[r²SCAN] am-InGaZnO4, O atom (bonded to 2 Ga and 1 Zn; 3.07 Å from the defect) at an O vacancy (charge +2; the missing O was bonded to 2 In and 2 Zn; nearest metals Zn at 2.2 Å, In at 2.4 Å, In at 2.4 Å, Ga at 3.0 Å and Zn at 3.5 Å) (remark: such values missed their lab check; a learned potential made the glass; includes a lasting rearrangement of the glass): C_Q(¹⁷O) = 4.51 MHz, ηQ = 0.45